First-principles data

Task: estimate the r²SCAN result for PtSi2As2 [Pmmn].
Answer: electronic permittivity 13.00, lowest optical vibration at Γ 34 cm⁻¹ and highest vibration at Γ, with the longitudinal shift 485 cm⁻¹

Task: estimate the r²SCAN result for Y2Zr3O9 [P1].
Answer: electronic permittivity 4.48, lowest optical vibration at Γ 78 cm⁻¹, highest vibration at Γ, with the longitudinal shift 801 cm⁻¹ and mean frequency of the polar vibrations 133 cm⁻¹

Q: What does r²SCAN give for Li3NbOCl5 [Cmmm]?
A: The electronic permittivity is 3.81.

Task: estimate the r²SCAN result for BiCdSe2Cl [C2/m].
Answer: electronic permittivity 8.42

Q: What does r²SCAN give for Na2TiO3 [C2/c]?
A: The electronic permittivity is 3.06, the lowest optical vibration at Γ is 150 cm⁻¹, the highest vibration at Γ, with the longitudinal shift is 859 cm⁻¹, the lowest polar vibration is 152 cm⁻¹ and the static birefringence is 1.89.

Task: estimate the r²SCAN result for AgTaO3 [R-3c].
Answer: electronic permittivity 5.92, lowest optical vibration 50 cm⁻¹, highest vibration at Γ, with the longitudinal shift 927 cm⁻¹ and frequency of Ag in step with its own copies 91 cm⁻¹

Task: estimate the r²SCAN result for PbTiO3 [Cmcm].
Answer: electronic permittivity 7.13
As measured, PbTiO3 (P4mm) has an electronic permittivity of 6.25.

Q: What does r²SCAN give for Na3GaAl2F12 [C2]?
A: The electronic permittivity is 1.78, the lowest optical vibration is 57 cm⁻¹, the highest vibration at Γ, with the longitudinal shift is 766 cm⁻¹ and the polar coupling factor 1/ε∞ − 1/ε0 is 0.416.

Task: estimate the r²SCAN result for TaO2(OCN) [P2_1].
Answer: electronic permittivity 3.58, lowest optical vibration at Γ 27 cm⁻¹, highest vibration at Γ, with the longitudinal shift 2371 cm⁻¹ and total width of the hyperbolic ranges 705 cm⁻¹

Q: What does r²SCAN give for anticotunnite Cs2Se?
A: The electronic permittivity is 3.86.

Q: What does r²SCAN give for NaN3 [P-6m2]?
A: The electronic permittivity is 2.29, the lowest optical vibration is 89 cm⁻¹, the highest vibration at Γ, with the longitudinal shift is 2275 cm⁻¹ and the polar coupling factor 1/ε∞ − 1/ε0 is 0.242.
In the lab, NaN3 (R-3m) shows an electronic permittivity of 2.2.

Q: What does r²SCAN give for SrThAs2 [R-3m]?
A: The electronic permittivity is 11.05, the lowest optical vibration at Γ is 91 cm⁻¹ and the highest vibration at Γ, with the longitudinal shift is 204 cm⁻¹.

Q: What does r²SCAN give for Sr2AlVO6 [Fm-3m]?
A: The electronic permittivity is 5.55, the lowest optical vibration at Γ is 131 cm⁻¹, the highest vibration at Γ, with the longitudinal shift is 813 cm⁻¹ and the mean frequency of the polar vibrations is 232 cm⁻¹.

Task: estimate the r²SCAN result for MgS [P6_3mc].
Answer: electronic permittivity 3.76, lowest optical vibration at Γ 65 cm⁻¹ and highest vibration at Γ, with the longitudinal shift 434 cm⁻¹
When MgS (rock-salt, Fm-3m) is measured, the electronic permittivity is 5.11.

Q: What does r²SCAN give for ScTa3O6 [P6_322]?
A: The electronic permittivity is 8.58, the lowest optical vibration is 64 cm⁻¹, the highest vibration at Γ, with the longitudinal shift is 698 cm⁻¹, the largest principal refractive index is 3.21 and the largest principal Born charge of Sc is 7.31 e.

Task: estimate the r²SCAN result for Li2BeH4 [Pc].
Answer: electronic permittivity 2.91, lowest optical vibration at Γ 135 cm⁻¹, highest vibration at Γ, with the longitudinal shift 1806 cm⁻¹ and mean frequency of the polar vibrations 372 cm⁻¹

Q: What does r²SCAN give for Ba2Bi2O5 [Pbam]?
A: The electronic permittivity is 6.26, the lowest optical vibration at Γ is 49 cm⁻¹ and the highest vibration at Γ, with the longitudinal shift is 596 cm⁻¹.

Q: What does r²SCAN give for LiNbRhIn [F-43m]?
A: The electronic permittivity is 24.64, the lowest optical vibration at Γ is 179 cm⁻¹ and the highest vibration at Γ, with the longitudinal shift is 415 cm⁻¹.

Task: estimate the r²SCAN result for PbGe2Br3Cl3 [P3].
Answer: electronic permittivity 4.71

Task: estimate the r²SCAN result for Na4Si3B3O12Cl [P-43n].
Answer: electronic permittivity 2.36

Q: What does r²SCAN give for ScGaO3 [P6_3/mmc]?
A: The electronic permittivity is 4.12, the lowest optical vibration at Γ is 115 cm⁻¹, the highest vibration at Γ, with the longitudinal shift is 720 cm⁻¹ and the mean frequency of the polar vibrations is 184 cm⁻¹.

Q: What does r²SCAN give for jadeite (NaAlSi2O6)?
A: The electronic permittivity is 2.73, the lowest optical vibration is 129 cm⁻¹, the highest vibration at Γ, with the longitudinal shift is 1185 cm⁻¹ and the width of negative permittivity between 770 and 1250 cm⁻¹ is 39 cm⁻¹.

Task: estimate the r²SCAN result for RbB2F7 [P2/c].
Answer: electronic permittivity 1.72

Q: What does r²SCAN give for NaAuSe [I4/mmm]?
A: The electronic permittivity is 4.48.

Q: What does r²SCAN give for La4Hf3O12 [R-3]?
A: The electronic permittivity is 4.66, the lowest optical vibration at Γ is 75 cm⁻¹, the highest vibration at Γ, with the longitudinal shift is 761 cm⁻¹ and the mean frequency of the polar vibrations is 127 cm⁻¹.

Task: estimate the r²SCAN result for LiNpO4 [R-3m].
Answer: electronic permittivity 8.36, lowest optical vibration -159 cm⁻¹ and highest vibration at Γ, with the longitudinal shift 860 cm⁻¹

Task: estimate the r²SCAN result for scheelite-type SmAsO4.
Answer: electronic permittivity 3.71, lowest optical vibration 122 cm⁻¹, highest vibration at Γ, with the longitudinal shift 891 cm⁻¹ and width of negative permittivity between 770 and 1250 cm⁻¹ 70 cm⁻¹

Task: estimate the r²SCAN result for KBePO4 [Pna21].
Answer: electronic permittivity 2.42

Q: What does r²SCAN give for LiSbP2Se6 [R-3]?
A: The electronic permittivity is 7.80, the lowest optical vibration at Γ is 16 cm⁻¹ and the highest vibration at Γ, with the longitudinal shift is 479 cm⁻¹.

Q: What does r²SCAN give for ZnB2Se4 [I-4]?
A: The electronic permittivity is 7.18, the lowest optical vibration at Γ is 105 cm⁻¹, the highest vibration at Γ, with the longitudinal shift is 616 cm⁻¹ and the polar coupling factor 1/ε∞ − 1/ε0 is 0.0283.

Q: What does r²SCAN give for phenakite-type Li2BeF4?
A: The electronic permittivity is 1.78.

Task: estimate the r²SCAN result for RbTaMoO6 [P1].
Answer: electronic permittivity 4.36, lowest optical vibration 20 cm⁻¹, highest vibration at Γ, with the longitudinal shift 962 cm⁻¹, largest principal Born charge of Mo 10.53 e and largest principal refractive index 2.13